First-principles data

At the DFT (r2SCAN) level, Cu1 Pt2 Y2 (space group Immm) shows an ε$_{2}$ at 3 eV excluding the intraband (Drude) term of 10 and an ε$_{2}$ at 5 eV excluding the intraband (Drude) term of 8.1.
At the r²SCAN shifted to the HSE06 gap level, F7 Sm1 Zr1 (space group P2$_{1}$/c) shows a long-wavelength limit of the optical refractive index n$_{∞}$ of 1.48, an optical dielectric constant of 2.20, a n(589 nm) of 1.49, a Δn(λ → ∞) of 0.011, a birefringence Δn at 589 nm of 0.011 and an Abbe number of 82.
According to DFT (r2SCAN), Au2 Bi1 Ca5 (space group I4/mcm) has a volume of 29.5 Å³/atom.
At the r²SCAN+rVV10 level, Cd3 Mn1 Se4 (space group P$\bar{4}$3m) shows an enthalpy of formation of -0.77 eV per atom.
According to DFT (r2SCAN), Ca2 Ni1 Sn2 (space group C2/m) has a number of 3d electrons per nickel atom in filled states of 9.0, an occupied Ni 3d band center relative to the Fermi level of -1.55 eV, a number of 5s electrons per tin atom in filled states of 1.6, an occupied Sn 5s band center relative to the Fermi level of -7.31 eV, a number of 5p electrons per tin atom in filled states of 3.6 and an occupied Sn 5p band center relative to the Fermi level of -2.12 eV.
According to DFT (r2SCAN), Hf2 N6 Ti1 Zr3 (space group C2/m) has a Re ε$_{r}$ at 633 nm wavelength of -13 and a dielectric loss factor ε″ at 633 nm wavelength of 3.0.
According to DFT (r2SCAN), Au4 Cu4 Zn1 (space group I4/mmm) has an Au–Zn nearest-neighbor distance of 2.61 Å and a Cu–Au nearest-neighbor distance of 2.66 Å.
At the DFT (r2SCAN) level, Ga1 Mn2 V2 (space group Pm) shows a V–Mn nearest-neighbor distance of 2.48 Å and a Mn–Ga nearest-neighbor distance of 2.57 Å.